Simulation summary

compound	symmetry	method	field gradient Vzz (N) [×10²¹ V/m²]	field gradient's asymmetry (N)	quadrupole coupling size (N) [MHz]	highest NQR line (N) [MHz]	field gradient Vzz (Zn) [×10²¹ V/m²]	field gradient's asymmetry (Zn)
C36H36N2O3Zn	C2	r2SCAN+rVV10	4.67	0.45	2.31	1.99	-8.84	0.09